Computed values

| Crystal | System | Theory | Remark | Result |
|---|---|---|---|---|
| the reaction Mo((CH3)3CN)* → Mo* + (CH3)3CN* on Mo(111) | - | rev-vdW-DF2 | this method puts whole depositions too far uphill | reaction energy (each species adsorbed separately) 0.26 eV |
| (110) surface of silicon with every outermost atom terminated by a single hydrogen atom | etch step H2O2(g) → H2O (near the surface, with no covalent bond to it) + O (on the site's own Si and its neighbour Si), with the surface's Si-Si (the named bond) parted (the first reaction of H2O2 near the Si-Si chain bond of (*Si)(*SiH)SiF2; once the site has reacted with 1 HF), 1.25 nm² slab model | RPBE//r2SCAN+rVV10 | not checked against measurements | adsorption energy before reaction (negative if bound) 0.01 eV; reaction energy (from the separated reactants to the product) -4.65 eV |
| α-cristobalite SiO2(101) with 4.9 single silanols per nm² | surface O atom (bonded to Si, and to Hf of the adsorbate; 0.3 Å below the adsorbate-free surface's top heavy atom) beside the adsorbed product of the step O-HfCl2(OH)* + H2O → O-HfCl(OH)2* + HCl (earlier: HfCl4 binds at O-H and loses Cl as HCl, then H2O replaces the grafted group's Cl with OH, releasing HCl), coverage 0.61 per nm² | PBEsol ΔSCF on r2SCAN+rVV10 geometries | its lab check passed, but had no case like this; the product may have lower forms | core-level O 1s binding energy (from the vacuum level of the adsorbate-free surface, calibrated to one measured line) 537.33 eV; core-level O 1s binding-energy shift (relative to the substrate's own line) -0.61 eV |
| Ga/Ta co-substituted ZrO2 (monoclinic, P21/c) with cation fractions of 6.25% and 6.25%, respectively | stress-free, Zr28Ga2Ta2O64 SQS supercell, one configuration | r2SCAN+rVV10 | not checked against measurements | mean optical permittivity 4.89 |
| 2H-molybdenum disulfide | point defect Bi_Mo | HSE06 | a charge may not be stable; this method missed its lab check | lowest stable charge -2 e |
| a-InGaZnO4 | In atom (bonded to 5 O; to 6 O without the defect; 2.47 Å from the defect) at an O vacancy holding one H (charge +1; as H on metal; the missing O was bonded to 3 In and 1 Zn; nearest metals Zn at 1.8 Å, In at 2.1 Å, In at 2.4 Å, In at 2.5 Å and Ga at 3.6 Å) | r2SCAN | not checked against measurements; a learned potential made the glass; without the cell's charged background, about 0.2 eV higher per unit of positive charge; with the core hole its sign may differ | initial-state In 1s binding-energy shift (relative to its element's mean in the defect-free film) 0.27 eV; initial-state In 1s binding-energy shift (relative to the same atom without the defect) 0.39 eV |
| cleavage of the SiCl(OH2)–Cl bond in gas-phase SiCl2(OH2) | - | CCSD(T)//ωB97X-D3(BJ) | not checked against measurements | bond dissociation energy at 0 K 4.43 eV |
| cyclo[CCH(O)CHCHCH] adsorbed on Ru(10-15) | - | optB88-vdW//rev-vdW-DF2 | the same calculation in rev-vdW-DF2 missed its lab check | formation energy (against H2O(g), CH4(g) and H2(g)) 4.58 eV |
| reaction 1/2 [CoCl2]2(g) + 3 SiH3N(CH3)2(g) → CoSi2(s) + 3 CH3NCH2(g) + SiCl2(g) + 6 H2(g) | - | rev-vdW-DF2 | this method missed its lab check, putting depositions too far uphill | electronic reaction energy 1.74 eV; reaction free energy with each gas at 1 bar (200 °C) -2.68 eV; reaction free energy with each gas at 1 bar (300 °C) -3.44 eV; reaction free energy with each gas at 1 bar (400 °C) -4.22 eV |
| W on Ga's site with added F near the interface of amorphous SiO2 on amorphous InGaZnO4 (model 2) | 6.8 Å into the a-InGaZnO4 from interface 1 | r2SCAN | one site in one model; includes a wider rearrangement of the stack; not checked against measurements | binding energy (positive if bound) relative to interstitial F 7.0 Å into the amorphous InGaZnO4 (Fermi level at the VBM of amorphous InGaZnO4) 0.12 eV; binding energy (positive if bound) relative to interstitial F 7.0 Å into the amorphous InGaZnO4 (Fermi level at mid-gap of amorphous InGaZnO4) 0.66 eV; binding energy (positive if bound) relative to interstitial F 7.0 Å into the amorphous InGaZnO4 (Fermi level at the CBM of amorphous InGaZnO4) 0.66 eV |
| amorphous indium gallium zinc oxide with an atomic ratio of In:Ga:Zn = 2:1:3 | O atom (bonded to 1 In, 1 Ga and 2 Zn; 3.75 Å from the defect) at interstitial H (charge +1; as a hydroxyl; nearest metals Zn at 2.5 Å, Zn at 2.5 Å, In at 2.7 Å, Zn at 2.7 Å and In at 3.0 Å) | LAK on r2SCAN geometries | such values missed their lab check; a learned potential made the glass | quadrupole coupling C_Q of ¹⁷O 2.18 MHz |
| α-alumina | C_O–H_i, most stable geometry for each charge state | DD-r2SCAN | not checked against measurements | relaxation volume (charge -1, Fermi level at the valence band top) 8.0 Å³; relaxation volume (charge -1, Fermi level at the conduction band bottom) -0.1 Å³; slope of the formation energy with tensile biaxial strain in the (001) plane (charge -1, Fermi level at the valence band top) -282 meV/%; slope of the formation energy with tensile strain under uniaxial stress along [100] (charge -1, Fermi level at the valence band top, minimum over orientations) -105 meV/%; slope of the formation energy with tensile strain under uniaxial stress along [100] (charge -1, Fermi level at the valence band top, maximum over orientations) -94 meV/% |